Computed values

Compound & Symmetry & System & Theory & Remark & Result \\
\hline
bare Mo(110) & - & reaction [C6H17N2Si]* + Mo(MeCp)(CO)2(NO) → [C6H17N2Si]Mo(MeCp)(CO)(NO)* + CO (Mo(MeCp)(CO)2(NO) = dicarbonyl(methylcyclopentadienyl)(nitrosyl)molybdenum) at a full inhibitor layer of bis(dimethylamino)dimethylsilane (bound by SiMe2(NMe2)2 → SiC6H17N2* + ½ H2; 2.0 per nm²), 1.54 nm² cell, gas at 10 Pa & transition-state theory on optB88-vdW//r²SCAN+rVV10 & not checked against measurements; an unconfirmed saddle; the separated products may be too high; with estimated vibrations & log10 of the net rate per site in s⁻¹ at 150 °C, ignoring competing reactions -21.6; log10 of the net rate per site in s⁻¹ at 250 °C, ignoring competing reactions -18.4; log10 of the net rate per site in s⁻¹ at 350 °C, ignoring competing reactions -16.2 \\
lanthanum-doped tetragonal Hf0.5Zr0.5O2 (space group P42/nmc) with La on 6.25% of its cation sites and compensating vacancies on 1.56% of its O sites & - & coherent with the (111) plane of the polar phase at -2% biaxial strain, in its own most stable orientation, one SQS supercell (Hf15Zr15La2O63) & r²SCAN+rVV10 & the tetragonal cell is distorted, and is tetragonal only on average & V per cation 34.12 Å^3; mean in-plane stress (tensile positive) -1.9 GPa \\
monoclinic O2Zr & P21/c, No. 14 & Va_O defect, charge +1, spin 1/2, on the O site with 3 Zr at a mean 2.09 Å, about C1 symmetry, nucleus: O with 3 Zr at 2.04 to 2.19 Å, 3.78 Å from the atom with the most spin & HSE06 & - & ¹⁷O isotropic hyperfine coupling constant -5.51 MHz; ¹⁷O axial hyperfine parameter b with A∥ = a + 2b -1.35 MHz; ¹⁷O quadrupole coupling constant 0.99 MHz; η_EFG 0.81; Voronoi spin population of the atom 0.033 electrons; net s-electron spin within the atom's projector augmented-wave sphere 0.001 electrons \\
SiH3SiH2SiH2(ads) → SiH3SiH2(ads) + SiH2(ads) on ZrSi2(021) (Si termination, axis order c < a < b) & - & - & r²SCAN+rVV10//rev-vdW-DF2 & not checked against measurements & ΔEr (each adsorbed species calculated separately) -0.71 eV \\